DFT results

Boltzmann equation in the hybrid HSE06 gives Mg3BeS4 in R3m a coherence fraction κC/κL at 300 K (HSE06, BTE) of 20.73 %, a ratio of κL along the most conductive direction to that along the least conductive at 300 K (Boltzmann transport, HSE06) of 1.05, a HSE06 lattice thermal conductivity along the least conductive direction at 300 K of 2.40 W/m-K, an average fractional linewidth Γ/ω at T = 300 K from the HSE06 phonon BTE of 7.02 % and an average κL at 300 K (HSE06, BTE) of 2.42 W/m-K. Boltzmann equation in the hybrid HSE06 predicts that CaCu2O4 in I41/a has a coherence fraction κC/κL at 300 K (HSE06, BTE) of 2.40 %, a HSE06 anisotropy ratio (max/min) of the lattice thermal conductivity at 300 K of 1.5, a HSE06 lattice thermal conductivity along the least conductive direction at 300 K of 12.82 W/m-K, a mean fractional phonon linewidth ⟨Γ/ω⟩ at T = 300 K from HSE06 of 1.0 % and an average κL at 300 K (HSE06, BTE) of 14.79 W/m-K. Boltzmann equation in the hybrid HSE06 gives orthorhombic CaV2O5 in Pmmn, orthorhombic a coherence fraction κC/κL at 300 K (HSE06, BTE) of 5.74 % and an average fractional linewidth Γ/ω at T = 300 K from the HSE06 phonon BTE of 1.84 %. Boltzmann equation in the hybrid HSE06 predicts that orthorhombic Ba3Cu2O5 in Immm, orthorhombic has a coherence fraction κC/κL at 300 K (HSE06, BTE) of 8.06 % and an average fractional linewidth Γ/ω at T = 300 K from the HSE06 phonon BTE of 3.46 %.